Calculated properties

| Compound | Space group | Case | Theory | Remark | Result |
|---|---|---|---|---|---|
| AlAs<sub>2</sub>Ga<sub>3</sub>N<sub>2</sub> | Pm, monoclinic | keeping the Ga<sub>3</sub>AlN<sub>2</sub>P<sub>2</sub> lattice | r2SCAN meta-GGA | - | reflectance at 589 nm 27.88 %; refractive index at 589 nm 3.226; extinction coefficient at 589 nm 0.182; refractive index at 193 nm 2.239; extinction coefficient at 193 nm 2.517 |
| O<sub>3</sub>PbRh | P6<sub>3</sub>/mmc, hexagonal | - | r2SCAN meta-GGA | - | reflectance at 589 nm 23.50 %; refractive index at 589 nm 2.649; extinction coefficient at 589 nm 0.732; extinction coefficient at 193 nm 2.232 |
| TaMnNi5Rh | Pmmm | - | r2SCAN meta-GGA | - | reflectance at 589 nm 63.04 %; refractive index at 589 nm 4.616; extinction coefficient at 589 nm 4.291; refractive index at 193 nm 1.137; extinction coefficient at 193 nm 2.210 |
| Al<sub>2</sub>MgSiZn | I4mm, tetragonal | [110] axis strained uniaxially by +2% | r2SCAN meta-GGA | - | reflectance at 589 nm 55.38 %; refractive index at 589 nm 5.475; extinction coefficient at 589 nm 2.675; extinction coefficient at 193 nm 2.269 |
| AlBPSb | Pm, monoclinic | (001) in-plane biaxial strain of -2% | GGA-PBEsol | - | reflectance at 589 nm 36.73 %; refractive index at 589 nm 3.896; extinction coefficient at 589 nm 0.813; refractive index at 193 nm 1.240; extinction coefficient at 193 nm 2.761 |
| BiKO<sub>6</sub>Sn<sub>2</sub> | R3, rhombohedral | keeping the KBiTi<sub>2</sub>O<sub>6</sub> lattice | HSE06+BSE | - | reflectance at 589 nm 14.81 %; refractive index at 589 nm 2.252 |
| GeSeZn | P3m1, trigonal | keeping the HgGeSe lattice | r²SCAN+rVV10 | - | reflectance at 589 nm 53.40 %; refractive index at 589 nm 4.521; extinction coefficient at 589 nm 2.885; refractive index at 193 nm 0.664; extinction coefficient at 193 nm 2.030 |
| Au<sub>6</sub>InSn | P-6m2, hexagonal | - | r2SCAN meta-GGA | doubtful: two programs disagree under PBEsol | reflectance at 589 nm 71.03 %; refractive index at 589 nm 1.585; extinction coefficient at 589 nm 3.898; refractive index at 193 nm 1.399 |
| Bi<sub>2</sub>O<sub>6</sub>S | Cmce, orthorhombic | - | N12-SX | - | reflectance at 589 nm 19.45 %; refractive index at 589 nm 2.578; extinction coefficient at 589 nm 0.000; refractive index at 193 nm 2.980; extinction coefficient at 193 nm 1.126 |
| CoNiSc<sub>2</sub>Zn<sub>2</sub> | Pmna, orthorhombic | - | r2SCAN meta-GGA | - | reflectance at 589 nm 57.03 %; refractive index at 589 nm 2.881; extinction coefficient at 589 nm 3.429; refractive index at 193 nm 1.409; extinction coefficient at 193 nm 1.727 |
| GeHf<sub>3</sub>O | Cmcm, orthorhombic | [100] axis strained uniaxially by +2.4% | r²SCAN+rVV10 | - | reflectance at 589 nm 50.15 %; refractive index at 589 nm 3.114; extinction coefficient at 589 nm 2.840; refractive index at 193 nm 1.878; extinction coefficient at 193 nm 1.852 |
| B2 TiRu | Pm-3m | +2.25% shear strain between [110] and [001] | DFT-LDA | - | reflectance at 589 nm 62.43 %; refractive index at 589 nm 5.744; extinction coefficient at 589 nm 3.960; refractive index at 193 nm 0.748; extinction coefficient at 193 nm 2.771 |
| Sc2C | P-3m1 | at 4 GPa | GGA-PBEsol | - | reflectance at 589 nm 36.87 %; refractive index at 589 nm 2.515; extinction coefficient at 589 nm 1.892; refractive index at 193 nm 1.822; extinction coefficient at 193 nm 1.778 |
| WC-type ruthenium monoboride | - | at 4.5 GPa | r2SCAN meta-GGA | - | reflectance at 589 nm 42.98 %; refractive index at 589 nm 3.370; extinction coefficient at 589 nm 2.131; refractive index at 193 nm 2.419; extinction coefficient at 193 nm 2.085 |
| Ag<sub>8</sub>Ni | I4/mmm, tetragonal | [001]–[100] shear strain: +4.5% | GGA-PBEsol | - | reflectance at 589 nm 81.68 %; refractive index at 589 nm 0.960; extinction coefficient at 589 nm 4.138; refractive index at 193 nm 1.005; extinction coefficient at 193 nm 1.410 |
| Zr3Pt2Si4 | C2/m | -0.75% biaxial strain in the (010) plane | GGA-PBEsol | - | reflectance at 589 nm 52.97 %; refractive index at 589 nm 3.464; extinction coefficient at 589 nm 3.088; refractive index at 193 nm 1.980; extinction coefficient at 193 nm 2.422 |
| HfMo<sub>2</sub>O<sub>8</sub>Ti | P2/m, monoclinic | - | GGA-PBEsol | - | reflectance at 589 nm 10.28 %; refractive index at 589 nm 1.934; extinction coefficient at 589 nm 0.121; refractive index at 193 nm 2.260; extinction coefficient at 193 nm 0.927 |
| Si<sub>2</sub>Ti<sub>2</sub>V | P4/mbm, tetragonal | - | SCAN+rVV10 | - | reflectance at 589 nm 50.59 %; refractive index at 589 nm 3.284; extinction coefficient at 589 nm 2.869; refractive index at 193 nm 2.112; extinction coefficient at 193 nm 2.225 |
| vanadium monoarsenide | I4<sub>1</sub>md, tetragonal | - | rev-vdW-DF2 | - | reflectance at 589 nm 50.63 %; refractive index at 589 nm 3.425; extinction coefficient at 589 nm 2.858; refractive index at 193 nm 1.356; extinction coefficient at 193 nm 2.791 |
| Ca2RuO4 | Cmce | at 8 GPa | r2SCAN meta-GGA | - | reflectance at 589 nm 13.32 %; refractive index at 589 nm 2.150; extinction coefficient at 589 nm 0.020; refractive index at 193 nm 2.277 |
| carbon diselenide | P-3m1, trigonal | - | BEEF-vdW | - | reflectance at 589 nm 52.73 %; refractive index at 589 nm 2.460; extinction coefficient at 589 nm 2.974; refractive index at 193 nm 0.379; extinction coefficient at 193 nm 2.187 |
| Zr4PbCdC2 | P-6m2 | - | GGA-PBEsol | - | reflectance at 589 nm 49.99 %; refractive index at 589 nm 2.885; extinction coefficient at 589 nm 2.825; refractive index at 193 nm 1.729; extinction coefficient at 193 nm 2.416 |
| Nb3MoRu2 | P4/mmm | -1.5% uniaxial strain along [001] | MS0 | - | reflectance at 589 nm 63.17 %; refractive index at 589 nm 4.405; extinction coefficient at 589 nm 4.316; refractive index at 193 nm 0.996; extinction coefficient at 193 nm 3.186 |
| Al<sub>3</sub>Cu | P6<sub>3</sub>/mmc, hexagonal | - | r2SCAN meta-GGA | - | reflectance at 589 nm 86.34 %; refractive index at 589 nm 1.436; extinction coefficient at 589 nm 6.008; refractive index at 193 nm 0.581; extinction coefficient at 193 nm 2.144 |
| C<sub>6</sub>HfSi<sub>4</sub>V | Cm, monoclinic | - | r2SCAN meta-GGA | - | reflectance at 589 nm 31.70 %; refractive index at 589 nm 3.546; extinction coefficient at 589 nm 0.315; refractive index at 193 nm 2.141; extinction coefficient at 193 nm 1.658 |
| V2Sn | Cmcm | on the lattice of V2Al | GGA-PBEsol | - | reflectance at 589 nm 55.85 %; refractive index at 589 nm 3.949; refractive index at 193 nm 1.795; extinction coefficient at 193 nm 2.326 |
| Ag<sub>2</sub>Br<sub>6</sub>W | R-3, rhombohedral | (0001) in-plane biaxial strain of -0.75% | rev-vdW-DF2 | - | reflectance at 589 nm 15.05 %; refractive index at 589 nm 2.068; extinction coefficient at 589 nm 0.570; refractive index at 193 nm 2.308; extinction coefficient at 193 nm 1.279 |
| S<sub>4</sub>Se<sub>4</sub>Sn<sub>3</sub>W | R3m, rhombohedral | - | GGA-PBEsol | - | reflectance at 589 nm 35.54 %; refractive index at 589 nm 2.602; extinction coefficient at 589 nm 1.781; refractive index at 193 nm 1.831; extinction coefficient at 193 nm 2.470 |
| Cu<sub>3</sub>W | Pmmn, orthorhombic | keeping the TiCu<sub>3</sub> lattice | GGA-PBEsol | - | reflectance at 589 nm 55.12 %; refractive index at 589 nm 3.762; extinction coefficient at 589 nm 3.295; refractive index at 193 nm 1.361; extinction coefficient at 193 nm 1.845 |
| MoNb<sub>3</sub>W<sub>4</sub> | P4/mmm, tetragonal | [110] axis strained uniaxially by -3% | r2SCAN meta-GGA | - | reflectance at 589 nm 57.36 %; refractive index at 193 nm 1.151; extinction coefficient at 193 nm 3.417 |
| O<sub>6</sub>YZn<sub>2</sub> | P-31m, trigonal | - | GGA-PBEsol | doubtful: two programs disagree under PBEsol | reflectance at 589 nm 59.39 %; refractive index at 589 nm 1.277; refractive index at 193 nm 1.829 |
| Lu<sub>3</sub>Sb<sub>4</sub>Sc | Pm-3m, cubic | [111] axis strained uniaxially by +1.5% | rMS-RPBEl | - | reflectance at 589 nm 44.56 %; refractive index at 589 nm 3.714; refractive index at 193 nm 1.490; extinction coefficient at 193 nm 2.072 |